Within MACE-MPA-0 (machine-learned potential), monoclinic Rh7 Sn3 [C2/m] (-3% axial strain in the [010] direction) is found to have a mean atomic volume of 15.7 Å3/atom.
rhombohedral Al1 In1 O3 [R3c] (-2% (10-10) biaxial strain) was studied in PBEsol, where its elastic strain energy equals 8.425 meV atom⁻¹ and its avg. in-plane stress (+ = tension) equals -6.687 GPa.
Within r2SCAN+SOC, tetragonal Au2 Cu1 In1 [I4/mmm] is found to have a calculated band-gap energy of 0.00 eV.
orthorhombic Lu2 S2 Te1 [Immm] was studied in r2SCAN (remark: doubtful), where its average electron effective mass equals 0.35 m_e.
Within HSE06, L12 ScPd3 [Pm-3m] is found to have a density of states within about 0.4 eV of the Fermi energy of 0.414 states/eV per atom.
cubic Co1 P2 [Pa-3] was studied in WC (remark: doubtful: it includes the strain energy of another functional's geometry), where its ΔE<sub>f</sub> equals -0.42 eV atom⁻¹.
Within PET-OMat-S (machine-learned potential), cubic Ag1 In1 Li2 [F-43m] is found to have a bulk modulus K of 41 GPa.
Within HISS, NdNb2Al4 [I4/mmm] is found to have a density of states within about 0.2 eV of the Fermi energy of 0.538 states/eV per atom, a spin polarization around the Fermi energy of -36.67 % and a highest spin moment of any atom of 3.050 μB.
triclinic Ga1 Ge1 In2 Zn2 [P-1] (67% unlike-species pairs, P-1 ordering) was studied in LDA (remark: doubtful: it includes the strain energy of another functional's geometry), where its ΔE<sub>f</sub> equals 0.10 eV atom⁻¹.
tetragonal Al1 Ga1 In2 Se4 [I-4] was studied in r2SCAN (remark: doubtful), where its average electron effective mass equals 0.36 m_e.
Experiment gives O3 Sn1 Sr1 (perovskite, Pnma) at ambient pressure an optical gap of 4.06 eV. Within r2SCAN+rVV10+SOC, hexagonal O3 Sn1 Sr1 [P6<sub>3</sub>mc] (P = 15 GPa) is found to have a calculated band-gap energy of 3.47 eV.
monoclinic Ca1 O2 [C2/c] was studied in B3PW91, where its calculated min. direct gap equals 5.612 eV.
Within r2SCAN, cubic Bi3 In4 Sb1 Sn4 [P-43m] is found to have a mean atomic volume of 33.3 Å3/atom.
Within r2SCAN, Mg2Cu3Si [R-3m] is found to have a ΔE<sub>f</sub> of -0.22 eV atom⁻¹.
tetragonal As3 Be4 Cs1 [P4/mmm] (-3% axial strain in the [001] direction) was studied in B3PW91, where its calculated band-gap energy equals 1.67 eV.
Within MACE-MPA-0 (machine-learned potential), tetragonal Mo5 Ta1 W4 [P4/mmm] is found to have a lowest zone-center optical phonon frequency (negative if imaginary) of 55.61 cm-1.